{"formula": "amorphous InGaO_x (In/Ga = 1/5)", "case": "Ga atom (bonded to 4 O; 3.52 Å from the defect) at an O vacancy with two H 3.9 and 4.1 Å away (charge 0; as two H on metals; the missing O was bonded to 3 Ga; the metals nearest to the vacant site are Ga at 2.1 Å, Ga at 2.1 Å, Ga at 2.8 Å, Ga at 2.9 Å and Ga at 2.9 Å)", "xc": "r²SCAN", "remark": "not checked against measurements; a learned potential made the glass; includes a lasting rearrangement of the glass; with the core hole its sign may differ", "initial-state Ga 1s binding-energy shift (relative to its element's mean in the defect-free film) [eV]": 0.22, "initial-state Ga 1s binding-energy shift (relative to the same atom without the defect) [eV]": 0.34}
{"formula": "elementary step SiCl3* → SiCl2* + Cl* on the Si-terminated (210) surface of HfSi (cell with b < c < a)", "xc": "RPBE//rev-vdW-DF2", "activation barrier from the adsorbed reactant [eV]": 0.07}
{"formula": "amorphous InZnO_x (In/Zn = 1/1)", "case": "O atom (of a hydroxyl; neighbours In at 2.26 Å (which has 5 O), In at 2.27 Å (6 O), In at 2.37 Å (6 O); H at 0.978 Å; 0.98 Å from the defect) at interstitial H (charge +1; as a hydroxyl; nearest metals In at 2.6 Å, In at 2.7 Å, In at 2.7 Å, In at 2.8 Å and In at 2.9 Å)", "xc": "LAK with a full core hole on r²SCAN geometries", "remark": "such values missed their lab check; a learned potential made the glass", "shift of the onset of the O K-edge absorption (relative to the same atom without the defect) [eV]": 2.38, "shift of the centroid of the O K-edge absorption (relative to the same atom without the defect) [eV]": 0.90}
{"formula": "clean Mo(110)", "case": "ordered monolayer of the sulfonic acid C10H5F17O3S (R-SO3H → RSO3* + ½ H2, R = 1H,1H,2H,2H-perfluorodecyl), 2.38 molecules/nm², 1 per cell", "xc": "rev-vdW-DF2", "remark": "this kind of calculation missed its lab check; such changes were mostly too negative", "change in work function on coating [eV]": -1.37}
{"formula": "B1-phase AlN with Zn occupying 16.7% and Ge occupying 16.7% of cation sites", "case": "relaxed lattice parameters and positions (zero stress), one Al32Zn8Ge8N48 SQS, no configurational averaging", "xc": "r²SCAN", "remark": "not checked against measurements", "lattice constant a [Å]": 4.110}
{"formula": "product complex of the vapor-phase ligand redistribution VCl4 + AlH(CH3)2 → VHCl3 + Al(CH3)2Cl", "case": "S = 1/2", "xc": "r²SCAN-D4//ωB97X-D3(BJ)", "remark": "not checked against measurements", "enthalpy at 298 K relative to the separated reactants [kJ/mol]": -109.4}
{"formula": "Al(CH3)2 adsorbed on Al-terminated RuAl(100) precovered with 1.9 dmbd per nm²", "case": "1.61 nm² cell, dmbd: 2,3-dimethylbutadiene", "xc": "optB88-vdW//rev-vdW-DF2", "remark": "the same calculation in rev-vdW-DF2 missed its lab check on clean surfaces; the program warned about an electronic state", "formation energy (against Al(s), CH4(g) and H2(g)) [eV]": 0.51}
{"formula": "clean GaAs(001)-c(4×4)β, strained by −3.0% in its plane", "case": "neutral C atom on As's site, surface cell area 1.20 nm²", "xc": "HSE06-D3(BJ)//r²SCAN+rVV10", "remark": "r2SCAN+rVV10 missed its lab check; its electronic state is in doubt", "segregation energy from the eighth atomic layer to the top atomic layer (negative if favourable) [eV]": 0.32, "segregation energy from the eighth atomic layer to the second atomic layer (a fourfold site next to two anions) (negative if favourable) [eV]": 0.18, "segregation energy from the eighth atomic layer to the second atomic layer (a threefold site next to one anion) (negative if favourable) [eV]": 0.13, "segregation energy from the eighth atomic layer to the fourth atomic layer (negative if favourable) [eV]": -0.44, "segregation energy from the eighth atomic layer to the sixth atomic layer (negative if favourable) [eV]": 0.04}
{"formula": "non-crystalline In–Ga–Zn oxide with [In]:[Ga]:[Zn] = 4:1:1", "case": "O vacancy with one H 2.0 Å away (charge 0; as H on metal; the missing O was bonded to 3 In and 1 Zn; the metals nearest to the vacant site are In at 1.9 Å, Ga at 1.9 Å, In at 2.5 Å, In at 3.0 Å and Zn at 3.0 Å)", "xc": "HSE", "remark": "not checked against measurements; a learned potential made the glass; the structure isn't a minimum in HSE06; it may ionize in a larger cell", "energy relative to the mean of the two neighbouring charge states (positive if this form is never stable) [eV]": 1.85}
{"formula": "the gas-phase abstraction YCl3 + SiCl3 → YCl2 + SiCl4", "xc": "PBE0-D3(BJ)//ωB97X-D3(BJ)", "remark": "the same calculation in ωB97M-V missed its lab check on transition metals' reaction enthalpies", "reaction enthalpy at 298 K [kJ/mol]": 59.2}
{"formula": "polar o-HfO2 with 12.5% of the cations replaced by Sc and 3.12% of the O sites left vacant as compensation", "case": "uniform switching with polar-spacer interchange, (001) film, ε_biax = +2%, one quasirandom Hf28Sc4O62 cell", "xc": "r²SCAN+rVV10", "volume per cation site (at the transition state) [Å³]": 34.17, "calculated band gap (at the transition state) [eV]": 3.56}
{"formula": "3C-gallium monophosphide", "case": "Zr_Ga center, charge -1, spin 1, about Td symmetry, nucleus: Ga with 4 P at 2.33 to 2.37 Å, 3.91 Å from the atom with the most spin, mean of 12 alike", "xc": "DD-PBE0 on HSE06 geometries", "remark": "a mean over unlike nuclei or directions; the isotropic part lacks core polarization", "isotropic ⁶⁹Ga hyperfine coupling a [MHz]": 121, "axial ⁶⁹Ga hyperfine coupling b (A∥ = a + 2b) [MHz]": 1.70}